Computed values

Formula & Space group & System & Theory & Remark & Specific surface energy [J m-2] \\
\hline
SnNbS2 & R-3m & (01-18) surface & r2SCAN+rVV10 & - & 0.60 \\
BaHfTe2 & P63/mmc & (20-23) surface & r2SCAN+rVV10 & perhaps lowered by a distortion & 0.48 \\
Nb2GeC MAX phase & P6_3/mmc & (10-12) surface & r2SCAN+rVV10 & - & 2.50 \\
Sc2AlTe & Cmcm & (010) surface & r2SCAN meta-GGA & - & 0.22 \\
MgCd8TeS8 & P-31m & (0001) surface & r2SCAN meta-GGA & - & 0.49 \\
SrCu2GeSe4 & I-42m & (001) surface & r2SCAN meta-GGA & may be polar & 0.67 \\
GeAsSe & Pnna & (001) surface & r2SCAN+rVV10 & - & 0.15 \\
Sr16PdSn7O32 & P2/m & (001) surface & r2SCAN meta-GGA & - & 2.00 \\
TiV5C3 & C2/m & (112) surface & r2SCAN+rVV10 & - & 3.13 \\
Hf2TiN & Immm & (001) surface & r2SCAN meta-GGA & - & 2.29 \\
VWNi2B2 & Pmn2_1 & (011) surface, spin polarization neglected & r2SCAN meta-GGA & - & 3.53 \\
SrAl2Ge2 & I4/mmm & (105) surface & r2SCAN meta-GGA & - & 0.56 \\